Calculated properties

[r²SCAN] Mg₃Pd₂Sn₂ (space group C2/m, monoclinic): ρλ along the worst axis = 20.4 ×10⁻¹⁶ Ω m²
[r²SCAN] Mg₅RhCu₄ (space group P4/mmm, tetragonal): ρλ along the worst axis = 14.7 ×10⁻¹⁶ Ω m²
[r²SCAN] BaMg₅ (space group P6/mmm, hexagonal): ρλ along the worst axis = 19.5 ×10⁻¹⁶ Ω m²
[r²SCAN] Zr3As2 (space group Pnma): ρλ along the worst axis = 39.8 ×10⁻¹⁶ Ω m²
[r²SCAN] MgTi₄Se₈ (space group R3̄m, rhombohedral): ρλ along the worst axis = 173 ×10⁻¹⁶ Ω m², degree of spin polarization of the current = 62 %
[r²SCAN+rVV10] Pd₃SnTe (space group Pmmn, orthorhombic): ρλ along the worst axis = 58.1 ×10⁻¹⁶ Ω m²
[r²SCAN] Au₁₂Zn₃In (space group P4/mmm, tetragonal): ρλ along the worst axis = 11.9 ×10⁻¹⁶ Ω m²
[r²SCAN] FeNi7Pd2 (space group P2/m): ρλ along the worst axis = 14.2 ×10⁻¹⁶ Ω m², degree of spin polarization of the current = 63 %
[r²SCAN] MgHfRh₂ (space group P4/mmm, tetragonal): ρλ along the worst axis = 39.1 ×10⁻¹⁶ Ω m²
[r²SCAN] BaIn₂Sn₄ (space group Cmmm, orthorhombic): ρλ along the worst axis = 39.5 ×10⁻¹⁶ Ω m²
[r²SCAN] SrMgGa₃ (space group Cmcm, orthorhombic): ρλ along the worst axis = 36.7 ×10⁻¹⁶ Ω m²
[r²SCAN+rVV10] Sr₅LaSe₆ (space group C2/m, monoclinic): ρλ along the worst axis = 47.5 ×10⁻¹⁶ Ω m²